zinc blende magnesium telluride, ε_biax = +2.4% in the (001) plane, all other strains zero; DFT-r2SCAN; avg. NN distance rNN: 2.844 Å; d_min(Mg–first shell): 2.844 Å; distance from Mg to its farthest first-shell neighbor: 2.844 Å
VTa3Nb2C6 (space group No. 156), fixed HfTa3Nb2C6 cell; DFT-r2SCAN; avg. NN distance rNN: 2.237 Å; mean distance d_avg of the 6 nearest atoms from the V site: 2.192 Å
SrMoO4 (strontium molybdate(VI)) (space group No. 141), fixed BaMoO4 cell; DFT-r2SCAN; avg. NN distance rNN: 1.933 Å; mean distance d_avg of the 8 nearest atoms from the Sr site: 2.768 Å
Sc2ZrAg3 (space group No. 123), fixed Sc2ZrPd3 cell; DFT-r2SCAN; avg. NN distance rNN: 2.840 Å; average distance from the Ag site to its first coordination shell: 3.015 Å
SrCuAgSiSSe3 (space group No. 1), fixed SrCuAgGeSSe3 cell; DFT-r2SCAN; avg. NN distance rNN: 2.408 Å; mean distance d_avg of the 4 nearest atoms from the Si site: 2.255 Å
KNa2Au3P2 (space group R-3m), +1.5% shear strain between [1-100] and [0001]; DFT-HSE06; avg. NN distance rNN: 2.670 Å; d_min(K–first shell): 3.545 Å; distance from K to its farthest first-shell neighbor: 3.733 Å
Al3PSb2 (space group No. 44), ε_biax = +4.5% in the (001) plane, all other strains zero; DFT-r2SCAN; avg. NN distance rNN: 2.550 Å; d_min(Sb–first shell): 2.716 Å; distance from Sb to its farthest first-shell neighbor: 2.767 Å
InPO4 (indium orthophosphate) (space group No. 63), fixed BiPO4 cell; DFT-r2SCAN; avg. NN distance rNN: 1.671 Å; mean distance d_avg of the 8 nearest atoms from the In site: 2.466 Å
ordered GeS0.75Se0.75Te0.5 (space group No. 156), fixed Sn4S3Se3Te2 cell; rVV10; avg. NN distance rNN: 2.713 Å; mean distance d_avg of the 6 nearest atoms from the Ge site: 2.747 Å
ordered HgSe0.5Te0.5 (space group No. 160), fixed Cd2SeTe cell; DFT-r2SCAN; avg. NN distance rNN: 2.721 Å; mean distance d_avg of the 4 nearest atoms from the Hg site: 2.750 Å
Ni4CuAgAl6 (space group C2/m), on the lattice of Ti4CuAgAl6; DFT-r2SCAN; avg. NN distance rNN: 2.691 Å; mean distance d_avg of the 12 nearest atoms from the Ni site: 2.791 Å
AlB4N5 (space group No. 160), ε_biax = +1% in the (0001) plane, all other strains zero; DFT-r2SCAN; avg. NN distance rNN: 1.572 Å; d_min(Al–first shell): 1.748 Å; distance from Al to its farthest first-shell neighbor: 1.885 Å
PdHgF6 (space group No. 148), fixed NiHgF6 cell; DFT-r2SCAN; avg. NN distance rNN: 1.952 Å; mean distance d_avg of the 6 nearest atoms from the Pd site: 1.906 Å
MgCd2O3 (space group No. 71), fixed MgZn2O3 cell; DFT-PBEsol; avg. NN distance rNN: 2.061 Å; mean distance d_avg of the 6 nearest atoms from the Cd site: 2.183 Å
Ca2Mg2SiGe (space group Pmc21), on the lattice of Sr2Mg2SiGe; DFT-PBEsol; avg. NN distance rNN: 2.925 Å; mean distance d_avg of the 16 nearest atoms from the Ca site: 3.564 Å
Tl2Se (dithallium selenide) (space group No. 164), fixed In2Se cell; DFT-r2SCAN; avg. NN distance rNN: 2.925 Å; mean distance d_avg of the 6 nearest atoms from the Tl site: 3.076 Å